LAK run on L12 Cu3Pd (space group Pm-3m) (remark: doubtful: it includes the strain energy of another functional's geometry) finished: enthalpy of mixing ΔH_mix with respect to pure Fm-3m palladium and Fm-3m copper = -108.5 meV per atom
PBEsol run on hexagonal tantalum diboride, -3% biaxial strain in the (11-20) plane (remark: doubtful) finished: λ_ep = 0.812